First-principles data

Crystal & Symmetry & Case & Theory & Remark & Result \\
\hline
one Si atom on free-standing graphene with a divacancy rebuilt as three pentagons and three heptagons & - & - & HSE06-D3(BJ) on r²SCAN+rVV10 geometries & barely checked against measurements & binding energy (at its deepest site, against the free atom, positive if bound) 3.40 eV; energy relative to an adatom on the pristine sheet (at its deepest site) -2.86 eV \\
hexagonal Ru & P6$_{3}$/mmc, No. 194 & pair of substitutional copper (replacing ruthenium) and interstitial boron atoms, 96-atom host supercell & PBEsol on rescaled r²SCAN geometries & not checked against measurements & binding energy (of the most stable configuration found, positive if they attract) 0.246 eV \\
cubic Ir & Fm-3m, No. 225 & Cu-O complex (substitutional Cu and off-center substitutional O on two Ir sites), supercell of 108 sites, pair distance 1.92 Å, ideal sites 2.72 Å apart, 2 shared host neighbours, O with 2 neighbouring Ir & PBEsol on rescaled r²SCAN geometries & the same calculation in r2SCAN missed its lab check on indium's pairs in Cu and Ag; may include binding to the vacancy beside O & binding energy (positive if they attract) 0.221 eV \\
Pb atom adsorbed on free-standing graphene containing a divacancy with 4 O-for-C substitutions around its edge & - & - & r²SCAN+rVV10 & this method missed its lab check & binding energy (at its deepest site, against the free atom, positive if bound) 0.76 eV; energy relative to bulk Pb (at its deepest site) 2.34 eV; energy relative to an adatom on the pristine sheet (at its deepest site) -0.29 eV \\
single H atom on free-standing monolayer 1H-MoS$_{2}$ with O substituting one S in the top layer & - & - & RPBE-D3(0) on r²SCAN+rVV10 geometries & barely checked against measurements & binding energy (at its deepest site, against the free atom, positive if bound) 1.14 eV; energy relative to ½ H2 (at its deepest site) 1.14 eV; energy relative to an adatom on the pristine sheet (at its deepest site) -0.46 eV \\
one Pb atom on free-standing monolayer 1H-MoSe2 with one Mo vacancy & - & - & rev-vdW-DF2 on r²SCAN+rVV10 geometries & the same calculation in r2SCAN+rVV10 missed its lab check & binding energy (at its deepest site, against the free atom, positive if bound) 3.65 eV; energy relative to the free atom (at the transition state for passing through) -2.39 eV; energy relative to an adatom on the pristine sheet (at its deepest site) -2.58 eV; energy relative to an adatom on the pristine sheet (at the transition state for passing through) -1.31 eV \\
cubic Rh & Fm-3m, No. 225 & pair of substitutional titanium (replacing rhodium) and interstitial oxygen atoms, supercell of 108 sites, pair distance 3.19 Å, 2 shared host neighbours, O with 4 neighbouring Rh & PBEsol on rescaled r²SCAN geometries & not checked against measurements; the interaction reaches far, so further shells and periodic images may matter & binding energy (positive if they attract) -0.025 eV \\
Cs adatom on free-standing O-doped 1H-MoTe$_{2}$ monolayer (one upper-face Te replaced by O) & - & - & HSE06+rVV10 on r²SCAN+rVV10 geometries & the same calculation in r2SCAN+rVV10 missed its lab check & binding energy (at its deepest site, against the free atom, positive if bound) 2.85 eV; energy relative to the free atom (at the transition state for passing through) 3.78 eV; energy relative to an adatom on the pristine sheet (at its deepest site) -1.06 eV; energy relative to an adatom on the pristine sheet (at the transition state for passing through) 5.57 eV \\
cubic Al & Fm-3m, No. 225 & H-O interstitial pair, 108-site cell, pair separation 2.22 Å, 2 common host neighbours, H with 4 and O with 4 Al neighbours & RPBE on rescaled r²SCAN geometries & not checked against measurements & binding energy (positive if they attract) 0.123 eV \\
single Ca atom on freestanding monolayer 1H-MoTe$_{2}$ with a V_Mo defect & - & - & r²SCAN+rVV10 & this method missed its lab check & binding energy (at its deepest site, against the free atom, positive if bound) 5.16 eV; energy relative to the free atom (at the transition state for passing through) -2.54 eV; energy relative to bulk Ca (at its deepest site) -2.92 eV; energy relative to bulk Ca (at the transition state for passing through) -0.30 eV; energy relative to an adatom on the pristine sheet (at its deepest site) -3.77 eV; energy relative to an adatom on the pristine sheet (at the transition state for passing through) -1.15 eV \\
one O atom on free-standing monolayer 1H-WSe2 with two Se vacancies, one in each face and as close as they can be & - & - & RPBE-D3(0) on r²SCAN+rVV10 geometries & barely checked against measurements & binding energy (at its deepest site, against the free atom, positive if bound) 6.66 eV; energy relative to ½ O2 (at its deepest site) -3.78 eV; energy relative to an adatom on the pristine sheet (at its deepest site) -4.17 eV \\
orthorhombic NiSi & Pnma, No. 62 & Pt-C complex (substitutional Pt and off-center substitutional C on two Ni sites), MnP structure type, 96-site cell, separated by 3.28 Å (2.65 Å between the unrelaxed lattice sites), 1 common host neighbour(s), C with 4 Si and 1 Ni neighbours & r²SCAN & not checked against measurements; may include binding to the vacancy beside C; the interaction reaches far, so further shells and periodic images may matter & binding energy (positive if they attract) 0.303 eV \\
one H atom on free-standing monolayer h-BN with a six-atom hole (one ring) whose 6 rim atoms each carry one H & - & - & RPBE-D3(0) on r²SCAN+rVV10 geometries & barely checked against measurements & binding energy (at its deepest site, against the free atom, positive if bound) 0.54 eV; energy relative to ½ H2 (at its deepest site) 1.74 eV; energy relative to an adatom on the pristine sheet (at its deepest site) -0.49 eV \\
one C atom on free-standing graphene with a V$_{6}$ pore formed by removing one hexagonal ring & - & - & rev-vdW-DF2 on r²SCAN+rVV10 geometries & barely checked against measurements & binding energy (at its deepest site, against the free atom, positive if bound) 8.31 eV; energy relative to an adatom on the pristine sheet (at its deepest site) -6.97 eV \\
cubic Cu & Fm-3m, No. 225 & substitutional Co-S pair (both on Cu sites), 108-site supercell, pair separation 2.36 Å, lattice-site separation 2.53 Å, 4 common host neighbors & PBEsol on rescaled r²SCAN geometries & the same calculation in r2SCAN missed its lab check on indium's pairs in Cu and Ag & binding energy (positive if they attract) 0.190 eV \\
cubic RuAl & Pm-3m, No. 221 & pair of substitutional copper (replacing ruthenium) and interstitial nitrogen atoms, CsCl prototype, 108-site supercell, pair distance 3.72 Å, 1 common host neighbour, N coordinated by 2 Al and 4 Ru & RPBE on rescaled r²SCAN geometries & not checked against measurements & binding energy (positive if they attract) -0.101 eV \\